Simulation summary

orthorhombic SrSiO$_{3}$ in P2$_{1}$2$_{1}$2$_{1}$; r2SCAN shifted to the HSE06 gap; E$_{onset}$ (direct absorption, α = 1/μm) 7.07 eV; calculated absorption onset energy minus bandgap 0.59 eV; E$_{onset}$ (direct absorption, α = 10/μm) 7.93 eV; direct absorption coefficient at 589 nm 0.00 per μm; ideal solar conversion efficiency of a 0.5 micron thick PV cell without phonon-assisted absorption 0.0 %
monoclinic Ho$_{4}$O$_{4}$(BO$_{3}$)Cl in P2$_{1}$/c; r2SCAN shifted to the HSE06 gap (remark: 4f levels left out); E$_{onset}$ (direct absorption, α = 1/μm) 6.59 eV; calculated absorption onset energy minus bandgap 0.12 eV; E$_{onset}$ (direct absorption, α = 10/μm) 7.19 eV; direct absorption coefficient at 589 nm 0.00 per μm; ideal solar conversion efficiency of a 0.5 micron thick PV cell without phonon-assisted absorption 0.0 %
trigonal Na$_{2}$Al$_{2}$O(BO$_{3}$)$_{2}$ in P$\bar{3}$1c; r2SCAN shifted to the HSE06 gap; E$_{onset}$ (direct absorption, α = 1/μm) 6.87 eV; calculated absorption onset energy minus bandgap 0.77 eV; E$_{onset}$ (direct absorption, α = 10/μm) 7.75 eV; direct absorption coefficient at 589 nm 0.00 per μm; ideal solar conversion efficiency of a 0.5 micron thick PV cell without phonon-assisted absorption 0.0 %
orthorhombic Mn$_{2}$Si$_{2}$O$_{7}$ in Cmcm; r2SCAN+U shifted to the HSE06 gap; E$_{onset}$ (direct absorption, α = 1/μm) 3.29 eV; calculated absorption onset energy minus bandgap 0.13 eV; E$_{onset}$ (direct absorption, α = 10/μm) 3.53 eV; direct absorption coefficient at 589 nm 0.00 per μm; ideal solar conversion efficiency of a 0.5 micron thick PV cell without phonon-assisted absorption 2.1 %
monoclinic CsHSO4 in #11; r2SCAN shifted to the HSE06 gap; E$_{onset}$ (direct absorption, α = 1/μm) 8.93 eV; calculated absorption onset energy minus bandgap 1.36 eV; E$_{onset}$ (direct absorption, α = 10/μm) 9.32 eV; direct absorption coefficient at 589 nm 0.00 per μm; ideal solar conversion efficiency of a 0.5 micron thick PV cell without phonon-assisted absorption 0.0 %
tetragonal Rb$_{2}$Pa$_{2}$O$_{5}$F$_{2}$ in I4/mmm; r2SCAN shifted to the HSE06 gap; E$_{onset}$ (direct absorption, α = 1/μm) 5.27 eV; calculated absorption onset energy minus bandgap 0.55 eV; E$_{onset}$ (direct absorption, α = 10/μm) 5.53 eV; direct absorption coefficient at 589 nm 0.00 per μm; ideal solar conversion efficiency of a 0.5 micron thick PV cell without phonon-assisted absorption 0.0 %
CsSmMnBr6 in P312; r2SCAN+U+rVV10 shifted to the HSE06 gap (remark: 4f levels left out); E$_{onset}$ (direct absorption, α = 1/μm) 4.85 eV; calculated absorption onset energy minus bandgap 0.15 eV; E$_{onset}$ (direct absorption, α = 10/μm) 5.59 eV; direct absorption coefficient at 589 nm 0.00 per μm; ideal solar conversion efficiency of a 0.5 micron thick PV cell without phonon-assisted absorption 0.0 %
C15H16N2OS in P21; r2SCAN+rVV10 shifted to the HSE06 gap; E$_{onset}$ (direct absorption, α = 1/μm) 4.25 eV; calculated absorption onset energy minus bandgap 0.01 eV; E$_{onset}$ (direct absorption, α = 10/μm) 4.30 eV; direct absorption coefficient at 589 nm 0.00 per μm; ideal solar conversion efficiency of a 0.5 micron thick PV cell without phonon-assisted absorption 0.0 %
C6H8O5 in P2/c; r2SCAN+rVV10 shifted to the HSE06 gap; E$_{onset}$ (direct absorption, α = 1/μm) 4.16 eV; calculated absorption onset energy minus bandgap 0.26 eV; E$_{onset}$ (direct absorption, α = 10/μm) 4.48 eV; direct absorption coefficient at 589 nm 0.00 per μm; ideal solar conversion efficiency of a 0.5 micron thick PV cell without phonon-assisted absorption 0.0 %
C7H11N3O3 in P-1; r2SCAN+rVV10 shifted to the HSE06 gap; E$_{onset}$ (direct absorption, α = 1/μm) 3.79 eV; calculated absorption onset energy minus bandgap 0.15 eV; E$_{onset}$ (direct absorption, α = 10/μm) 3.92 eV; direct absorption coefficient at 589 nm 0.00 per μm; ideal solar conversion efficiency of a 0.5 micron thick PV cell without phonon-assisted absorption 0.4 %
monoclinic C$_{10}$H$_{12}$O$_{4}$S in P2$_{1}$; r2SCAN+rVV10 shifted to the HSE06 gap; E$_{onset}$ (direct absorption, α = 1/μm) 5.27 eV; calculated absorption onset energy minus bandgap 0.03 eV; E$_{onset}$ (direct absorption, α = 10/μm) 5.27 eV; direct absorption coefficient at 589 nm 0.00 per μm; ideal solar conversion efficiency of a 0.5 micron thick PV cell without phonon-assisted absorption 0.0 %
BaYb2NiO5 in Immm; r2SCAN+U shifted to the HSE06 gap; E$_{onset}$ (direct absorption, α = 1/μm) 3.62 eV; calculated absorption onset energy minus bandgap 0.04 eV; E$_{onset}$ (direct absorption, α = 10/μm) 3.67 eV; direct absorption coefficient at 589 nm 0.00 per μm; ideal solar conversion efficiency of a 0.5 micron thick PV cell without phonon-assisted absorption 0.8 %